Calculated properties

H-covered 4H-SiC(11-20), neutral S atom on C's site, 1.07 nm² cell by rev-vdW-DF2//r2SCAN+rVV10 (remark: r2SCAN+rVV10 missed its lab check) → segregation energy from the fifth atomic layer to the second atomic layer (negative if favourable) -0.98 eV, E_seg (layer 5 → layer 3), negative if favourable -0.02 eV